crystal & space group & system & theory & calculated energy band gap [eV] \\
\hline
Ba3Al2Sn2 & Immm, no. 71 & - & DFT-HSE06 & 0.00 \\
Ru3Rh2CoAl6 & Immm, no. 71 & (001) face, d_slab = 12.5 Å & HSE03 & 0.00 \\
Mg2MoWSe8 & P2, no. 3 & - & AM05 & 0.00 \\
MgCdHg4S6 & Cm, no. 8 & - & v2-sregTM & 0.62 \\